First-principles data

[r²SCAN+rVV10] CCa₂F₂N₂ in #164: magnetic moment per atom = 0.00 Bohr magnetons per atom
[vdW-DF-cx] Y3IrO in Cmcm: magnetic moment per atom = 0.00 Bohr magnetons per atom
[r2SCAN meta-GGA] Al₅Ir in #140: magnetic moment per atom = 0.00 Bohr magnetons per atom
[HSE06 hybrid DFT] Bi₂In₄Se₉ in #165: magnetic moment per atom = 0.00 Bohr magnetons per atom
[r2SCAN meta-GGA] Sc3AsS2 in P-3m1: magnetic moment per atom = 0.00 Bohr magnetons per atom
[r2SCAN meta-GGA] AsKMgO₄ in #33: magnetic moment per atom = 0.00 Bohr magnetons per atom
[r²SCAN+rVV10] Cu₃Ti₂ in #129: magnetic moment per atom = 0.00 Bohr magnetons per atom
[r²SCANh] LuO₄W in #13: magnetic moment per atom = 0.00 Bohr magnetons per atom
[r2SCAN meta-GGA] Ho₅Li₃S₈ in #166 (remark: 4f moments left out): magnetic moment per atom = 0.00 Bohr magnetons per atom
[r2SCAN meta-GGA] AsOY₂ in #166: magnetic moment per atom = 0.00 Bohr magnetons per atom
[r²SCAN+rVV10] Ba₂NdO₆Sb in #148 (remark: 4f moments left out): magnetic moment per atom = 0.00 Bohr magnetons per atom
[r2SCAN meta-GGA] Ag₄CdSr in #65: magnetic moment per atom = 0.00 Bohr magnetons per atom
[r2SCAN meta-GGA] L12 Al₃Y: magnetic moment per atom = 0.00 Bohr magnetons per atom
[r²SCAN+rVV10] YInTe2 in R-3m: magnetic moment per atom = 0.00 Bohr magnetons per atom
[DFT (PBEsol)] AgCaSn in #187: magnetic moment per atom = 0.00 Bohr magnetons per atom
[r²SCAN+rVV10] SiTe in #160: magnetic moment per atom = 0.00 Bohr magnetons per atom
[r2SCAN meta-GGA] Bi6TaO12 in R-3: magnetic moment per atom = 0.00 Bohr magnetons per atom
[r²SCAN+U+rVV10] 2H-BaNiO3 in P63/mmc: magnetic moment per atom = 0.00 Bohr magnetons per atom
[HSE06+D3] ClGaSe in #58: magnetic moment per atom = 0.00 Bohr magnetons per atom
[r²SCAN+rVV10] CdSe₅Zn₄ in #82: magnetic moment per atom = 0.00 Bohr magnetons per atom
[r²SCAN+rVV10] AgAl₂AsSe₂ in #119: magnetic moment per atom = 0.00 Bohr magnetons per atom
[r2SCAN meta-GGA] Ge₈Pd₂₁ in #88: magnetic moment per atom = 0.00 Bohr magnetons per atom
[r²SCAN+D4] TiW₅ in #65: magnetic moment per atom = 0.00 Bohr magnetons per atom
[r2SCAN meta-GGA] HgIn4Te3 in C2/m: magnetic moment per atom = 0.00 Bohr magnetons per atom